First-principles data

Compound & Space group & Functional & Remark & Result \\
\hline
La2NiSi & R3m, No. 160 & AM05 & - & average volume per atom 21.5 A^3/atom \\
BaSrPtGa & R3m, No. 160 & r²SCAN & - & electronic density of states near the Fermi level (within about 0.2 eV) 0.973 states/eV per atom; average Fermi velocity 3.054 10⁵ m/s; Drude plasma energy ħω_p averaged over directions 3.309 eV; ħω_p,ab 3.676 eV; c-axis Drude plasma frequency 2.414 eV; product of resistivity and electron mean free path, averaged over directions 17.82 10⁻¹⁶ Ω m² \\
AlNb2MoW2 & C2/m, No. 12 & HSE & - & average volume per atom 16.2 A^3/atom \\
ordered Ba0.5Ca0.5 & Fd-3m, No. 227 & GGA-PBEsol & doubtful & electronic density of states near the Fermi level (within about 0.2 eV) 1.418 states/eV per atom; average Fermi velocity 1.898 10⁵ m/s \\